AlBiO3 (#19), spin-unpolarized
functional: r2SCAN
calculated band gap: 4.03 eV

V6C5 (#65), spin-unpolarized
functional: r2SCAN
density: 5.80 g/cm³
cohesive energy: 6.54 eV/atom
states at Fermi level: 0.563 per eV per atom

Zn2Sb2S5 (#36)
functional: PET-MAD, harmonic, on a structure that the potential relaxed and DFT didn't
lowest optical phonon at Γ (negative if imaginary) by a learned potential: 13 cm⁻¹
highest phonon at Γ without the LO shift by a learned potential: 344 cm⁻¹
lowest phonon among the waves that double the cell (negative if imaginary) by a learned potential: 6 cm⁻¹
most imaginary phonon (negative, or 0 if there is none) by a learned potential: 0 cm⁻¹
top of the phonon spectrum by a learned potential: 355 cm⁻¹
mean phonon frequency by a learned potential: 182 cm⁻¹

LiP (P21/c)
functional: r2SCAN
net magnetic moment: 0.00 μB per atom